{"compound": "gaseous InMe3", "method": "PBE0-D3(BJ)", "dipole moment [D]": 0.01, "E(HOMO) [eV]": -7.01, "calculated ΔE_HOMO-LUMO [eV]": 6.14, "ZPE [kJ/mol]": 276.3, "standard entropy S° at 298 K [J/(mol K)]": 379, "harmonic wavenumber of the strongest infrared band [cm-1]": 732}
{"compound": "two-atom system of uncharged Ar and Fe in free space", "system": "for the lowest state found, signed by the polarity of the iron end", "method": "scalar-relativistic r2SCAN", "μ at 1.1 Å separation [D]": 1.39, "μ at 1.2 Å separation [D]": 1.63, "μ at 1.3 Å separation [D]": 1.36, "μ at 1.4 Å separation [D]": 0.98, "μ at 1.5 Å separation [D]": 0.55, "μ at 1.6 Å separation [D]": -0.56}